With r²SCAN, we obtain for Ti4RhCo [P4/mmm] an average volume per atom of 14.8 Å^3/atom.
Calculations on a vanadium-on-niobium substitution in ZrNbTe4 [P-3m1] (1 in every 4 substituted) with BEEF-vdW (remark: doubtful: it includes the strain energy of another functional's geometry) yield a substitution energy of 0.22 eV.
With r²SCAN, we obtain for CaTl3 (311) [Pm-3m] (5.7 Å thick film) an electron work function of 3.41 eV.
Calculations on MnRuIrGe [F-43m] with GGA-PBEsol yield a stiffness matrix element C12 of 207.3 GPa, a stiffness matrix element C44 of 123.0 GPa, a highest spin moment of any atom of 3.367 μ_B, a νH of 0.328, a polycrystalline longitudinal elastic wave velocity vl of 5.451 km s⁻¹ and a transverse wave speed cT in a polycrystalline solid of 2.759 km s⁻¹.
Calculations on CsCdBrCl2 [P4/mmm] with r²SCAN yield an average volume per atom of 30.8 Å^3/atom.
Calculations on K2Li4LuScSb4 [C2/m] with MS1 yield a theoretical band gap of 0.54 eV.
With LDA, we obtain for Ag_Cd in MgCdHg2Se4 [I-42m] (1 in every 4 substituted) (remark: doubtful: it includes the strain energy of another functional's geometry) a substitution energy of 1.65 eV.
With r²SCAN, we obtain for neutral Al_Pd in Ca3Pd4Al4 [I-42m] (pure-element reservoirs, 33-atom supercell) a ΔEf of 1.38 eV.
Calculations on GeHfO3 [R3m] with EV93 (remark: doubtful) yield a hole conductivity effective mass (directional harmonic mean) of 1.654 m0.
Calculations on AgTlS2 [C2/m] with HSE (remark: doubtful: this method may have relaxed the cell to another structure than the given one) yield an average volume per atom of 21.3 Å^3/atom.
Calculations on neutral H_i in GeSi13 [R3] (28-atom supercell, Si-rich conditions) with r²SCAN yield a ΔEf of 1.64 eV.
With r²SCAN, we obtain for Ir2PdSi2 (100) [P4/mbm] (14.0 Å thick film) an electron work function of 5.06 eV.